Simulation summary

TiSnS4 [Cm]
functional: rVV10
a-axis length: 6.236 Å
lattice parameter b: 3.602 Å
unit cell dimension c: 11.70 Å
D_calc: 3.727 g/cc
mean nearest-neighbor separation: 2.532 Å
average nearest-neighbor distance around Sn (CN = 6): 2.584 Å

HfThCl8 [I-4m2], +1.5% biaxial strain in the (110) plane, other dimensions held
functional: DFT (PBEsol)
static dielectric constant ε0: 14

AgAlS2 [P3m1], -0.75% biaxial strain in the (11-20) plane
functional: DFT (PBEsol)
min. optical phonon freq. at Γ (imag. as negative): 49.49 cm^-1
mean clamped-ion dielectric constant: 8.032
n_avg (long-wavelength limit, mean over directions): 2.834
measured: unstrained AgAlS2 (chalcopyrite, I-42d): refractive index 2.3

TaMoIr2 [I-4m2], constrained to the TaFeIr2 lattice
functional: DFT (PBEsol)
min. optical phonon freq. at Γ (imag. as negative): 142.8 cm^-1

FePd2Pt [P4/mmm]
functional: rVV10
remark: doubtful: it includes the strain energy of another functional's geometry
enthalpy of mixing ΔH_mix from the Pm-3m end members FePt3 and FePd3: -9.721 meV/atom

monoclinic AgCNS, under +1.5% shear between [010] and [100]
functional: DD-RSH-CAM
computed minimum direct band gap: 4.844 eV

GaAl7N8 [Cmmm], +2% biaxial strain in the (001) plane, other dimensions held
functional: DFT (PBEsol)
computed minimum direct band gap: 3.284 eV

B4P3Sb [Amm2], -0.75% uniaxial strain along [100]
functional: DFT-LDA
computed minimum direct band gap: 0.568 eV